{"compound": "Sr2PdO3 (001)", "space_group": "Immm, No. 71", "system": "12.7 Å slab", "method": "rev-vdW-DF2", "ionization potential [eV]": 3.11}
{"compound": "Pt2SSeTe2", "space_group": "P3m1, No. 156", "system": "nanosheet, 1 monolayer", "method": "GGA-PBEsol", "remark": "doubtful", "ionization potential [eV]": 4.81}
{"compound": "Cs2TiPCl", "space_group": "P-6m2", "system": "(11-20) surface, 4.3 Å film", "method": "r²SCAN", "ionization potential [eV]": 2.95}
{"compound": "WS2", "system": "neutral S vacancy in a sheet, 36-atom cell", "method": "HSE06", "ionization potential [eV]": 6.11}
{"compound": "Hf2ZrSe6", "system": "nanosheet", "method": "r²SCAN", "ionization potential [eV]": 5.79}
{"compound": "Sn3SSe5", "space_group": "Cm, No. 8", "system": "nanosheet, 1 monolayer", "method": "LDA", "remark": "doubtful", "ionization potential [eV]": 6.20}
{"compound": "1T-GeI2", "system": "nanosheet, layer count 4", "method": "rSCAN", "ionization potential [eV]": 6.02}
{"compound": "GaAl2Sb3 (11-20)", "space_group": "P3m1, No. 156", "system": "6.5 Å slab", "method": "SCAN", "ionization potential [eV]": 5.00}
{"compound": "Al5InAs6", "space_group": "Cm", "system": "(010) surface, 18.3 Å film", "method": "GGA-PBEsol", "ionization potential [eV]": 5.26}
{"compound": "SrZrO3", "space_group": "Pnma", "system": "(100) surface, 8.7 Å film", "method": "HSE06@PBE", "ionization potential [eV]": 7.02}
{"compound": "BaAg2SnSe4 (001)", "space_group": "I222, No. 23", "system": "4.3 Å slab", "method": "GGA-PBE", "ionization potential [eV]": 5.56}
{"compound": "GaAs", "system": "(10-10) slab, thickness ~10 Å, Sb replacing the outermost As atoms", "method": "HSE06@PBE", "ionization potential [eV]": 4.41}
{"compound": "Ge5Si (11-20)", "space_group": "P3m1, No. 156", "system": "6.1 Å layer with hydrogen surface passivation", "method": "HSE06@PBE", "ionization potential [eV]": 5.04}
{"compound": "Cd3Zn2S5 (010)", "space_group": "Cm, No. 8", "system": "4.0 Å slab", "method": "GGA-PBEsol", "ionization potential [eV]": 6.10}
{"compound": "rock-salt KCl (110)", "space_group": "Fm-3m, No. 225", "system": "13.3 Å slab", "method": "rSCAN", "ionization potential [eV]": 6.13, "experimental value": "KCl (Fm-3m): ionisation energy = 8.72 eV (photoelectric threshold)"}
{"compound": "SnSSe", "space_group": "P63mc, No. 186", "system": "nanosheet, layer count 4", "method": "PBE+D3(BJ)", "remark": "doubtful", "ionization potential [eV]": 6.36}
{"compound": "vacancy-ordered double perovskite Cs2SnCl6", "space_group": "Fm-3m", "system": "(111) surface, 18.6 Å film", "method": "HSE06@PBE", "ionization potential [eV]": 7.88}
{"compound": "half-Heusler TiPtGe", "space_group": "F-43m", "system": "(110) surface, 8.4 Å film", "method": "GGA-PBEsol", "ionization potential [eV]": 4.29}
{"compound": "InGaAlAs3", "system": "(100) slab, approximately 8 Å in thickness, {100}-oriented in the parent tetragonal frame, phosphorus in place of the outermost arsenic", "method": "LDA", "ionization potential [eV]": 5.26}
{"compound": "MoSSe", "space_group": "Imm2, No. 44", "system": "nanosheet, layer count 2", "method": "vdW-DF2", "ionization potential [eV]": 5.38}
{"compound": "GaAlP2", "space_group": "Pmc21", "system": "(010) surface, 13.3 Å film", "method": "HSE06@PBE", "ionization potential [eV]": 5.88}
{"compound": "Ga2AlP3 (11-20)", "space_group": "P3m1, No. 156", "system": "7.7 Å slab", "method": "GGA-PBEsol", "ionization potential [eV]": 5.50}
{"compound": "PbCdS2 (10-10)", "space_group": "R-3m, No. 166", "system": "5.8 Å slab", "method": "PBE+D3(BJ)", "ionization potential [eV]": 5.02}
{"compound": "Al2CS (11-20)", "space_group": "R3m, No. 160", "system": "10.4 Å slab", "method": "r2SCAN+D3(BJ)", "ionization potential [eV]": 4.90}
{"compound": "InTe", "space_group": "P63/mmc, No. 194", "system": "nanosheet, layer count 3", "method": "HSE06@PBE", "ionization potential [eV]": 5.12}
{"compound": "GaAl2PAs2 (010)", "space_group": "Imm2, No. 44", "system": "12.0 Å slab", "method": "GGA-PBE", "ionization potential [eV]": 5.26}
{"compound": "CaH2 (110)", "space_group": "Fm-3m, No. 225", "system": "22.8 Å slab", "method": "GGA-PBEsol", "ionization potential [eV]": 2.56}
{"compound": "Sb4SSe2Te3", "space_group": "Cm, No. 8", "system": "nanosheet, layer count 3", "method": "r2SCAN+D4", "remark": "doubtful", "ionization potential [eV]": 5.18}
{"compound": "InGaP2 (11-20)", "space_group": "P3m1, No. 156", "system": "4.0 Å slab", "method": "HSE06@PBE", "ionization potential [eV]": 6.14}
{"compound": "rutile ZnF2 (110)", "system": "6.8 Å slab", "method": "TPSS", "ionization potential [eV]": 8.39}
{"compound": "beta-GaSe", "space_group": "P63/mmc", "system": "sheet, 1 layer", "method": "LDA", "ionization potential [eV]": 6.04, "experimental value": "GaSe (phase not stated): ionisation energy = 5.4 eV"}
{"compound": "HgCd2S2Se (11-20)", "space_group": "P3m1, No. 156", "system": "4.2 Å slab", "method": "GGA-PBEsol", "ionization potential [eV]": 5.72}